Crystal; Space group; Case; Theory; Remark; Result
cyclo[CH2CH2CH2CH2CH2]/θ-CuAl2(001) (Al-terminated); -; -; rev-vdW-DF2; this method missed its lab check on binding energies; "harmonic free energy of adsorption at 10 Pa (200 °C) 0.71 eV; harmonic free energy of adsorption at 10 Pa (300 °C) 0.94 eV; harmonic free energy of adsorption at 10 Pa (400 °C) 1.16 eV"
bare Ru(0001); -; "reaction [C6H17N2Si]* + Ru(C6H6)(chd) → [C6H17N2Si]Ru(C6H6)* + chd (Ru(C6H6)(chd) = (benzene)(1,3-cyclohexadiene)ruthenium) at a full inhibitor layer of bis(dimethylamino)dimethylsilane (bound by SiMe2(NMe2)2 → SiC6H17N2* + ½ H2; 1.9 per nm²), 1.57 nm² cell"; r²SCAN+rVV10; "not checked against measurements; from a constrained structure, not a true saddle; the true top may be higher"; "transition-state energy (relative to the separated reactants) 2.32 eV; activation barrier (from the adsorbed state) 3.10 eV"
carborundum (SiC); F-43m, #216; Si-site Al at the (111) ESF, in the q = -1 charge state; PBEsol on r²SCAN geometries; not checked against measurements; "segregation energy (on the site nearest the fault plane, negative if bound, from the side of the polar fault on which the guest's energy is lower) 0.056 eV; segregation energy (on the lowest site near the fault, negative if bound, from the side of the polar fault on which the guest's energy is lower) -0.019 eV"
gaseous Sn(SH)⁻; -; anion of: (sulfanyl)tin; ωB97M-V//ωB97X-D3(BJ); -; ground-state spin multiplicity 3
initially bare MgO(100), after adsorbing 0.7 HF per nm²; -; 1.41 nm² cell; r²SCAN+rVV10; -; "mean Bader charge (added F bonded to 1 Mg) -0.86 e; mean F-Mg bond length (added F bonded to 1 Mg) 1.939 Å"
clean (0001) facet of Co; -; "reaction Ru(EtCp)2 → C14H17Ru* + H* (by C-H scission; Ru(EtCp)2 = bis(ethylcyclopentadienyl)ruthenium) at a full inhibitor layer of 3-hexyne (bound by hexyne → C6H9* + ½ H2; 3.4 per nm²), supercell area of 1.47 nm²"; rev-vdW-DF2//r²SCAN+rVV10; not checked against measurements; reaction energy (from the separated reactants to the adsorbed products) 1.27 eV
2H-molybdenum(IV) selenide; -; silicon atom occupying a selenium lattice site (Si_Se); DD-RSH-CAM; -; "transition level above valence band (0/-1) 0.65 eV; transition level below conduction band (0/-1) 0.73 eV"
gaseous Y(OH); -; name: hydroxoyttrium; ωB97X-D3(BJ); -; zero-point energy 0.330 eV
the reaction Mo(OH)Cl4* → MoOCl4* + H* on Mo/N-terminated β-Mo2N(001); -; -; harmonic transition-state theory on rev-vdW-DF2; this method missed its lab check on barriers; "log10 of the forward rate constant in s⁻¹ (200 °C) 3.1; log10 of the forward rate constant in s⁻¹ (300 °C) 4.8; log10 of the forward rate constant in s⁻¹ (400 °C) 6.1; log10 of the backward rate constant in s⁻¹ (300 °C, per site at unit coverages) -0.6"
amorphous SiO2 with 4.1 OH/nm²; -; "band of the antisymmetric deformation of CH3 bonded to N (mixed with the antisymmetric deformation of CH3 bonded to C; scissor of CH2 bonded to C and N; 6 modes per cell) at the reacting site after the step O-H* + Hf(NEtMe)4 → O-Hf(NEtMe)3* + HNEtMe, simulation cell of 1.5 nm²"; rev-vdW-DF2; "not checked against measurements; one small patch, and a learned potential made the glass; the product may have lower forms"; infrared intensity (per cell, field normal to the surface) 7.8 km/mol
amorphous InGaZnO4 with 6.9 OH groups/nm²; -; "surface Ga atom (bonded to 4 O, and to N of the adsorbate; 0.9 Å below the adsorbate-free surface's top heavy atom; one of 2 alike) beside intact adsorbed Sn(NMe2)4, coverage 0.86 × 10¹⁴ cm⁻²"; r²SCAN ΔSCF on r²SCAN+rVV10 geometries; "its lab check passed, but had no case like this; one small patch, and a learned potential made the glass; the surface is metastable, as it has a lower form; its calibration, in a metal, may not carry over; at best metastable, as a reacted form is lower"; core-level Ga 2p3/2 binding energy (from the vacuum level of the adsorbate-free surface, calibrated to one measured line) 1122.04 eV
O-atom transfer Pt(CH3)2(g) + N2O(g) → PtO(CH3)2(g) + N2(g); -; -; PW6B95-D3(BJ)//ωB97X-D3(BJ); the same calculation in ωB97M-V missed its lab check on activation energies; activation enthalpy at 298 K (from separated reactants, singlet path) 107.6 kJ/mol
bare β-Si3N4(0001) surface; -; reaction Hf(NEtMe)4 → Hf(NEtMe)3* + NEtMe* (dissociative adsorption), surface supercell of 1.50 nm²; rev-vdW-DF2//r²SCAN+rVV10; not checked against measurements; "adsorption energy before reaction (negative if bound) -5.48 eV; reaction energy (from the separated reactants to the product, at the best site found) -5.84 eV"
amorphous Ga-Zn oxide (Ga:Zn = 1:1); -; "Zn atom (neighbours O at 1.94 and 2.05 Å; H at 1.63 Å; nearest metal Ga at 2.54 Å; 1.63 Å from the defect) at an O vacancy holding one H (charge 0; as H on metal; the missing O was bonded to 1 Ga and 3 Zn; nearest metals Zn at 1.7 Å, Zn at 2.0 Å, Ga at 2.2 Å, Zn at 2.7 Å and Ga at 3.3 Å)"; HSE06 on r²SCAN geometries; "a learned potential made the glass; this form is never the stable one in HSE06"; "net s spin on the atom (in its PAW sphere) 0.038 electrons; net p spin on the atom (in its PAW sphere) 0.065 electrons; net d spin on the atom (in its PAW sphere) 0.012 electrons"
HfO2/SiO2 dielectric stack on the (001) surface of Si0.5Ge0.5 constrained in plane to the Si lattice constant; -; "Ge atom (bonded to 2 Si at 2.33 to 2.37 Å and 2 Ge at 2.39 to 2.42 Å; 1.9 Å into the Si0.5Ge0.5 from the Si0.5Ge0.5/SiO2 interface at the channel's lower face) in a stack"; r²SCAN ΔSCF on HSE06 geometries; "atoms' shifts narrowly missed their lab check; one small model of the interface; the alloy is an ordered stand-in"; core-level Ge 2p binding-energy shift (relative to the mean line inside the Si0.5Ge0.5) -0.17 eV
isolated Ru atom on a suspended pristine InSe monolayer; -; -; r²SCAN+rVV10; this method missed its lab check; "binding energy (at its deepest site, against the free atom, positive if bound) 4.61 eV; energy relative to bulk Ru (at its deepest site) 2.06 eV"
hafnium(III) bromide (HfBr3); P63/mcm, #193; -; RPBE//rev-vdW-DF2; "not checked against measurements; has imaginary modes; open d shells are described poorly without a U"; harmonic enthalpy of formation at 298 K (from solid Hf and Br2 gas at 1 bar) -1.267 eV/atom
hexagonal gallium mononitride; -; tungsten in an interstitial position (W_i), μ_tot(q = +1) = 1 μB, μ_tot(q = 0) = 0 μB; HISS; "the same atoms are lower as another defect; such values missed their lab check"; "vertical emission energy if radiative (electron capture at charge +1) 0.30 eV; vertical photoionization energy (electron release from charge 0) 1.39 eV; vertical emission energy if radiative (hole capture at charge 0) 2.67 eV; vertical photoionization energy (hole release from charge +1) 3.76 eV"
the gas-phase ion-pair formation e⁻ + ReOF3 → ReOF2⁺ + F⁻ + e⁻; -; -; r²SCAN-D4//ωB97X-D3(BJ); "not checked against measurements; a ground state's spin is unsure"; thermochemical threshold energy at 0 K 10.50 eV
gas-phase reaction SiMe2(NMe2)2 + HF → SiMe2F(NMe2) + HNMe2; -; -; transition-state theory on CCSD(T)//PBE0-D3(BJ); "not checked against measurements; the barrier from the reactants' complex may be much higher"; "log10 of the rate per molecule in s⁻¹ under 100 Pa of the co-reactant (200 °C) 0.2; log10 of the rate per molecule in s⁻¹ under 100 Pa of the co-reactant (300 °C) 0.5; log10 of the rate per molecule in s⁻¹ under 100 Pa of the co-reactant (400 °C) 0.8"
gaseous 2-dimethylaminoethanol (Hdmae); -; C atom (bonded to 2 H, O and C), single molecule in vacuum; RPBE ΔSCF on r²SCAN+rVV10 geometries; -; "core-level C 1s binding energy (from the vacuum level, calibrated to one measured line) 291.86 eV; core-level C 1s binding-energy shift (relative to C bonded to 4 H in gaseous CH4) 1.02 eV"
amorphous InGaZnO_x (In/Ga/Zn molar ratio 5/1/3); -; "O atom (neighbours Ga at 1.89 Å (which has 5 O), In at 2.11 Å (4 O), In at 2.42 Å (6 O), In at 2.61 Å (6 O); 2.82 Å from the defect) at an O vacancy holding one H (charge -1; as H on metal; the missing O was bonded to 2 In, 1 Ga and 1 Zn; nearest metals In at 1.8 Å, In at 1.9 Å, In at 2.7 Å, In at 3.3 Å and Ga at 3.6 Å)"; HSE06 on r²SCAN geometries; "such values missed their lab check; a learned potential made the glass; it may ionize in a larger cell; metals trap two of the electrons, and in HSE06 such forms are almost never as stable as charge +1"; "quadrupole coupling C_Q of ¹⁷O -2.64 MHz; field-gradient asymmetry η 0.67"
the aqueous cleavage of the Si-N bond of Si(SiH3)(NH2)2-NHSiH3 (a cluster model of silicon-rich nitride) by HF; -; 3 further explicit waters, etchant at 1 mol/L, associative path; ωB97M-V/C-PCM//B3LYP-D4; this method missed its lab check; "Gibbs energy of the reactant complex relative to the separated reactants (25 °C) 12.8 kJ/mol; Gibbs energy of the first intermediate relative to the separated reactants (adduct, 25 °C) -38.1 kJ/mol; Gibbs energy of the second intermediate relative to the separated reactants (adduct, 25 °C) 8.0 kJ/mol; Gibbs energy of the third transition state relative to the separated reactants (Si-O forms, 25 °C) 32.1 kJ/mol; Gibbs energy of the third intermediate relative to the separated reactants (adduct, 25 °C) -40.1 kJ/mol; Gibbs energy of the fourth intermediate relative to the separated reactants (adduct, 25 °C) -3.0 kJ/mol"
monoclinic hafnium(IV) oxide; P21/c, #14; silicon atom occupying a hafnium lattice site (Si_Hf), total spin moment of 0 μB in the 0 charge state and 1 μB in the -1 charge state, with a metastable structure in the 0 charge state; r²SCAN + one-dimensional multiphonon theory with HSE06 coupling; "one vibration describes it poorly; from an extrapolated curve; such values missed their lab check badly, and real capture can be far faster"; direct multiphonon capture cross-section at 300 K (electron capture at charge 0) 2.3e-21 cm²